Computed values

Compound, Symmetry, Case, Method, Result
CuInGeS4, I-4, -, r²SCAN, centre of gravity of the occupied Ge 4s states with respect to the top of the valence band -10.34 eV; Ge 4p electron count per atom (filled states) 2.2; S 3p electron count per atom (filled states) 4.6; centre of gravity of the occupied S 3p states with respect to the top of the valence band -3.23 eV
Cu2IrGa, No. 216, -, r²SCAN, "CIE L* 81; CIELAB a* (+ red, − green) -1; CIE b* 8; CIELAB chroma C* 8"
Mg5Ga2Sn2, No. 64, -, r²SCAN, first-neighbor distance r(Ga–Ga) 2.53 Å; Mg–Ga nearest-neighbor distance 2.70 Å; Mg–Sn nearest-neighbor distance 2.99 Å
CaScRh2, No. 123, -, r²SCAN, EFG V_zz (Ca) -1.55 ×10²¹ V/m²; Ca quadrupolar asymmetry parameter η_Q 0.00; absolute value of eQV_zz/h at the calcium nucleus 1.53 MHz; highest NQR transition frequency for Ca 0.329 MHz; EFG V_zz (Sc) 0.88 ×10²¹ V/m²; Sc quadrupolar asymmetry parameter η_Q 0.00
NiAuSb2, No. 164, -, r²SCAN, EFG V_zz (Ni) -2.02 ×10²¹ V/m²; Ni quadrupolar asymmetry parameter η_Q 0.00; absolute value of eQV_zz/h at the nickel nucleus 7.92 MHz; highest NQR transition frequency for Ni 3.96 MHz; EFG V_zz (Sb) 4.03 ×10²¹ V/m²; Sb quadrupolar asymmetry parameter η_Q 0.00
Nb12PtSn3, No. 47, Mössbauer signal from 119Sn nuclei, r²SCAN, mean IS (vs. CaSnO3 or SnO2) 1.41 mm/s
La2NiSb2, P63/mmc, -, r2SCAN+rVV10, real part of the relative permittivity at 633 nm 4.4; imaginary part of the dielectric constant at a wavelength of 633 nm 16
C12H16Br2MnN8, C2/c, -, r2SCAN+rVV10, ΔE_f -0.1 eV atom⁻¹
HfPdAl2, No. 63, -, r²SCAN, ρλ along the worst axis 20.3 ×10⁻¹⁶ Ω m²
ScAgGa, No. 12, -, r²SCAN, spectral width of the indefinite-permittivity range 0.00 eV; absorptive part ε_2 of the interband dielectric function averaged from 800 to 2500 nm 35
SrAgAu2Ga, No. 119, -, r²SCAN, K_0 73 GPa
YSc4As5, No. 71, -, r²SCAN, ΔE_f -1.6 eV atom⁻¹
Ti6GaSn2, No. 189, -, r²SCAN, average Bader volume of Ti 13.4 Å³; average Bader volume of Ga 23.8 Å³; average Bader volume of Sn 29.8 Å³
Cr2C, Pnma, -, r²SCAN, maximum integrated spin magnetization within an atomic sphere 1.31 μB; energy of the lowest competing magnetic order relative to the lowest altermagnetic order -53 meV per magnetic atom
Sr2Ir12Si7, No. 174, -, r²SCAN, avg. Bader charge (Sr) 1.36 e; avg. Bader charge (Ir) -1.01 e; avg. Bader charge (Si) 1.35 e
Li4BeO3, No. 9, -, r²SCAN, m_e* 0.66 m_0
Mg4IrZn2, No. 166, -, r²SCAN, K_0 68 GPa
URhGeO, No. 129, -, r²SCAN, density of states at the Fermi level with spin-orbit coupling 0.61 per eV per atom
Sr6SbP2I3, C2/m, -, r2SCAN+rVV10, average Bader volume of Sr 21.2 Å³; average Bader volume of Sb 55.1 Å³; average Bader volume of P 44.2 Å³; average Bader volume of I 53.3 Å³
KPtO2, No. 63, -, r²SCAN, cell volume per atom 19 Å^3/atom
Rb2SnTeSe2, No. 2, -, r2SCAN+rVV10, calculated direct gap E_g^dir 1.88 eV; calculated band gap with SOC 1.74 eV
Ni2CoSe4, No. 12, -, r²SCAN, ρλ along the worst axis 48.4 ×10⁻¹⁶ Ω m²
C6H18Br4N2Po, No. 9, -, r2SCAN+rVV10, E above hull 60 meV/atom; cohesive energy 3.75 eV atom⁻¹; D_calc 2.81 g cm⁻³; formation energy E_f calculated with spin–orbit coupling (SOC) -0.321 eV atom⁻¹
Pd7SbTe2, I4/mmm, -, r²SCAN, reflectance (λ = 450 nm) 35 %; reflectance (λ = 550 nm) 44 %; reflectance (λ = 633 nm) 55 %; reflectance (λ = 650 nm) 57 %